First-principles data

With r2SCAN+rVV10, we obtain for ZrO₂ in the tetragonal P42/nmc phase with 6.25% titanium substitution on the cation sublattice (clamped to the polar phase's (001) plane at 0% biaxial strain, in its own lowest orientation, one quasi-random Zr30Ti2O64 cell) an effective coordination of Ti atoms of 4.4, a mean bond length at Ti sites of 1.901 angstrom, an effective coordination of Zr atoms of 6.4, a mean bond length at Zr sites of 2.139 angstrom, an effective coordination of O atoms of 3.1 and a mean bond length at O sites of 2.120 angstrom.

With r2SCAN+rVV10, we obtain for rutile TiO₂ with 2 Ti replaced by Al and 1 oxygen vacancy in a supercell of 8 formula units (lowest arrangement found, (100) film at -1% biaxial strain, space group P1) (remark: not checked against measurements) a Ti-site ECoN of 5.4, a maximum Ti displacement from the ideal position of 0.44 angstrom and a maximum O displacement from the ideal position of 0.28 angstrom.